Computed values

rhombohedral Ag-Cu-Al compound AgCuAl (space group R3m) (constrained to the AgCuIn lattice) was studied in DFT-PBE, where its mean distance to the nearest neighbour equals 2.733 Å and its mean distance from the Al site to its 12 nearest neighbours equals 2.938 Å. tetragonal tin(IV) selenide (space group I$\bar{4}$2d) (constrained to the GeSe$_2$ lattice) was studied in DFT-PBE, where its mean distance to the nearest neighbour equals 2.551 Å and its mean distance from the Sn site to its 4 nearest neighbours equals 2.551 Å. tetragonal Ta-W compound TaW$_6$ (space group I4/mmm) (+1.5% biaxial strain in (001), no Poisson relaxation) was studied in DFT-PBE, where its mean distance to the nearest neighbour equals 2.785 Å, its shortest distance from W to its first shell of neighbours equals 2.776 Å and its longest distance from W to its first shell of neighbours equals 2.832 Å. monoclinic magnesium zinc aluminum nitride (Mg$_3$Zn$_3$Al$_4$N$_8$) (space group C2) (ε = +3% along [010], all other strain components zero) was studied in DFT (r2SCAN), where its mean distance to the nearest neighbour equals 1.965 Å, its shortest distance from Mg to its first shell of neighbours equals 2.114 Å and its longest distance from Mg to its first shell of neighbours equals 2.348 Å. Within DFT-PBE, orthorhombic yttrium scandium aluminum nitride (Y$_2$Sc$_4$AlN$_7$) (space group Imm2) (ε = +3% along [100], all other strain components zero) is found to have a mean distance to the nearest neighbour of 2.266 Å, a shortest distance from N to its first shell of neighbours of 2.171 Å and a longest distance from N to its first shell of neighbours of 2.425 Å. Within DFT-PBEsol, orthorhombic Mn-Fe-Ni compound Mn$_2$FeNi$_3$ (space group Pmmm) (shear strain of +4.5% between the [010] and [100] directions) is found to have a mean distance to the nearest neighbour of 2.445 Å, a shortest distance from Fe to its first shell of neighbours of 2.430 Å and a longest distance from Fe to its first shell of neighbours of 2.628 Å. Within DFT-PBEsol, rhombohedral scandium zinc aluminum oxide (ScZnAlO$_4$) (space group R3m) (-3% biaxial strain in (0001), no Poisson relaxation) is found to have a mean distance to the nearest neighbour of 1.888 Å, a shortest distance from Al to its first shell of neighbours of 1.800 Å and a longest distance from Al to its first shell of neighbours of 1.869 Å. Within DFT-PBEsol, Al3GaAs4 (space group P-43m) (-2.25% biaxial strain in the (111) plane, other dimensions held) is found to have a mean distance to the nearest neighbour of 2.417 Å, a shortest distance from Ga to its first shell of neighbours of 2.418 Å and a longest distance from Ga to its first shell of neighbours of 2.435 Å. orthorhombic cadmium(II) oxide (space group Cmcm) (constrained to the HgO lattice) was studied in PBE+D3(BJ), where its mean distance to the nearest neighbour equals 2.157 Å and its mean distance from the Cd site to its 2 nearest neighbours equals 2.164 Å. PtNi3 (space group Cmmm) (+4.5% shear strain between [010] and [100]) was studied in DFT-PBE, where its mean distance to the nearest neighbour equals 2.539 Å, its shortest distance from Pt to its first shell of neighbours equals 2.539 Å and its longest distance from Pt to its first shell of neighbours equals 2.641 Å. Within DFT (r2SCAN), Au3CuSn4 (space group P2/m) (-3% uniaxial strain along [001], other dimensions held) is found to have a mean distance to the nearest neighbour of 2.727 Å, a shortest distance from Sn to its first shell of neighbours of 2.724 Å and a longest distance from Sn to its first shell of neighbours of 2.938 Å. CaPbHf2O6 (space group P4/mmm) (on the lattice of CaPbTi2O6) was studied in DFT-PBEsol, where its mean distance to the nearest neighbour equals 2.099 Å and its mean distance from the Hf site to its 6 nearest neighbours equals 1.943 Å. A 2D sheet of GeBi$_2$STe$_3$ (uniaxial strain of +4.5% in the sheet plane, transverse to the shortest primitive vector, no Poisson relaxation) was studied in DFT (LDA), where its mean distance to the nearest neighbour equals 2.894 Å, its height between the outermost atoms equals 10.26 Å, its shortest distance from Ge to its first shell of neighbours equals 2.790 Å and its longest distance from Ge to its first shell of neighbours equals 3.052 Å. Within DFT (r2SCAN), tetragonal rubidium copper titanium nitride (RbCuTiN$_2$) (space group P$\bar{4}$m2) (ε = +3% along [100], all other strain components zero) is found to have a mean distance to the nearest neighbour of 2.206 Å, a shortest distance from Rb to its first shell of neighbours of 2.957 Å and a longest distance from Rb to its first shell of neighbours of 3.694 Å. CoAl (space group Pm-3m) (on the lattice of RhAl) was studied in DFT-PBE, where its mean distance to the nearest neighbour equals 2.599 Å and its mean distance from the Co site to its 8 nearest neighbours equals 2.599 Å. tetragonal Ba-Sn compound Ba$_3$Sn$_2$ (space group P4$_3$2$_1$2) (ε = +1% along [001], all other strain components zero) was studied in DFT (r2SCAN), where its mean distance to the nearest neighbour equals 3.343 Å, its shortest distance from Ba to its first shell of neighbours equals 3.538 Å and its longest distance from Ba to its first shell of neighbours equals 4.671 Å.